Simulation summary

Within r²SCAN, NpRb2F6 (space group P-31m) is found to have a local magnetic moment on Np of 2.58 μ_B. Within r2SCAN+rVV10, VAg3Se4 (space group Pmn21) is found to have an E(VB) − E(VB−1) of 0.52 eV. Within HSE, Eu7H12Cl2 (space group P-6) is found to have a theoretical band gap of 2.33 eV. SnPt2Gd (space group P63/mmc) was studied in r²SCAN, where its reflectance (λ = 450 nm) equals 37 %, its reflectance (λ = 550 nm) equals 39 %, its reflectance (λ = 633 nm) equals 48 % and its reflectance (λ = 650 nm) equals 51 %.